| compound | space group | system | theory | remark | formation energy [eV atom⁻¹] | expt. |
|---|---|---|---|---|---|---|
| orthorhombic Co₆Pd₂FeNi | Amm2, orthorhombic | - | DFT-LDA | doubtful: it includes the strain energy of another functional's geometry | 0.08 | - |
| MgSc3Ru2Ir2Zn4 | Cm | - | r²SCAN | - | -0.50 | - |
| orthorhombic Ta₂Pt₂SiGe | Pmn2₁, orthorhombic | - | optPBE-vdW | doubtful: it includes the strain energy of another functional's geometry | -0.47 | - |
| cubic K₄ICl₃ | Pm3̄m, cubic | - | GGA-PBEsol | - | -1.85 | - |
| tetragonal yttrium pyrosilicate (Y₂Si₂O₇) | P4₃2₁2, tetragonal | - | SevenNet-0+D3(BJ) (machine-learned potential) | - | -3.33 | - |
| MgZnHg2STe3 | Pm | - | MACE-MPA-0 (machine-learned potential) | - | -0.45 | - |
| Ta5Nb3Ru | Imm2 | - | PET-OMat-S (machine-learned potential) | - | -0.12 | - |
| MgGaAlSe2STe | P1 | - | PET-OMat-S (machine-learned potential) | - | -0.83 | - |
| 1T-tantalum carbosulfide | - | - | r2SCAN+D3(BJ) | - | -1.14 | - |
| BaSnO3 | Pnma | - | r²SCAN | - | -2.32 | - |
| OsGa2 | Fddd | - | WC | doubtful: it includes the strain energy of another functional's geometry | -0.19 | - |
| cubic Hf₃UN₄ | Pm3̄m, cubic | - | r²SCAN | - | -1.76 | - |
| orthorhombic zinc telluride (ZnTe) | Pmmn, orthorhombic | - | r²SCAN | - | -0.47 | ZnTe (F-43m): formation enthalpy -28.1 kcal/mol, or -0.609 eV/atom (298 K) |
| orthorhombic Ca₄Pd₄AsP₃ | Fmm2, orthorhombic | - | r²SCAN | - | -1.11 | - |
| tetragonal MgPt₂Ni | I4/mmm, tetragonal | - | r²SCAN | - | -0.50 | - |
| trigonal Sr₃Zr₂PbO₉ | P3̄m1, trigonal | - | HSE | - | -2.84 | - |
| orthorhombic ScTiCo₄Ga₆ | Amm2, orthorhombic | - | SCAN+rVV10 | - | -0.36 | - |
| Ca4AgAuCu8As6 | I-42m | - | GGA-PBEsol | - | -0.47 | - |
| hexagonal Y₆Ni₂Li₃CuAl₆ | P6̄, hexagonal | - | PET-OMat-S (machine-learned potential) | - | -0.37 | - |
| trigonal ScAu₂Zn₂Ga | P3̄m1, trigonal | - | PET-OMAD-S (machine-learned potential) | - | -0.45 | - |
| Ba4Mg3Cd | Im-3m | - | DFT-LDA | doubtful: it includes the strain energy of another functional's geometry | -0.13 | - |
| monoclinic Pb₄STe₃ | C2/m, monoclinic | - | DFT-LDA | - | -0.41 | - |
| monoclinic V₃Rh₂Pt₃ | Pm, monoclinic | - | GGA-PBEsol | - | -0.50 | - |
| cubic Nb₃Ga₂C | P4₁32, cubic | - | PET-MAD-S 1.6 (machine-learned potential) | - | -0.50 | - |
| monoclinic WSnS₂Se₂ | Cm, monoclinic | freestanding sheet, number of layers: 1 | r2SCAN-L | doubtful: it includes the strain energy of another functional's geometry | -0.28 | - |
| orthorhombic PtAg₃HgCu₃ | Pmmm, orthorhombic | - | GGA-PBEsol | - | 0.06 | - |
| hexagonal Y₆GaAs₂ | P6̄2m, hexagonal | - | r2SCAN+SOC | doubtful: it includes the strain energy of another functional's geometry | -0.88 | - |
| trigonal SrNiTeO₆ | P312, trigonal | - | HSE | - | -1.49 | - |
| cubic ZnPb₃S₄ | Pm3̄m, cubic | - | r²SCAN | - | -0.52 | - |
| Ti2TaZn | P4/mmm | - | BEEF-vdW | doubtful: it includes the strain energy of another functional's geometry | -0.05 | - |
| tetragonal Ba₅Sr₄Mg | P4/mmm, tetragonal | - | DFT-LDA | doubtful: it includes the strain energy of another functional's geometry | 0.05 | - |
| monoclinic Ni₄AgPdSn₈ | C2/m, monoclinic | - | DFT-LDA | doubtful: it includes the strain energy of another functional's geometry | -0.29 | - |